{"formula": "ScGeSbTe₄", "sg": "I-4m2", "xc": "PBE", "average volume per atom [Å3/atom]": 31}